SrMg2Ge2 (space group No. 139); DFT (r2SCAN); formation energy: -0.53 eV/atom
Ta4W2TiAl (space group No. 123), (2,2) superlattice; DFT (r2SCAN); formation energy: -0.07 eV/atom
La2Ir3NiP4 (space group P-4m2); DFT (r2SCAN); formation energy: -1.11 eV/atom
WCo4Pt (space group No. 216); hybrid DFT (HSE06); density of states within about 0.4 eV of the Fermi level: 0.569 states/eV per atom; spin polarisation near the Fermi level: -51.57 %; largest spin moment on one atom: 2.038 μB
ordered Mo0.5W0.5Fe3 (space group No. 12), (2,2) superlattice; DFT (r2SCAN) (remark: doubtful); density: 10.14 g/cm³; mean distance to the nearest neighbour: 2.506 Å; lattice constant a: 8.290 Å; lattice constant b: 5.884 Å; lattice constant c: 8.256 Å; β of the conventional cell: 90.24 °
AuRhS2 (space group P2/c); PBEsol+DMFT; largest lasting moment of a d shell in the paramagnet: 0.023 μB; largest instantaneous moment of a d shell: 1.164 μB
Mn4Fe2AlGa (space group Pmmm), 2 + 2 superlattice; hybrid DFT (HSE06) (remark: doubtful: it includes the strain energy of another functional's geometry); formation energy: 0.29 eV/atom
SrRh2B2 (space group No. 70); DFT (PBEsol); formation energy: -0.55 eV/atom
TiWCoAg (space group No. 6); DFT (r2SCAN); calculated band gap: 0.00 eV
MgCdSc4O2 (space group No. 166), (1,1) superlattice; hybrid DFT (HSE06); density of states within about 0.4 eV of the Fermi level: 0.449 states/eV per atom
ordered Sn0.5Si0.5O2 (space group No. 119); DFT-LDA; hole mass (harmonic mean over directions): 2.757 m_e
Sn2SeS (space group P-1), 2 + 2 superlattice; evGW0@r2SCAN; calculated band gap: 0.68 eV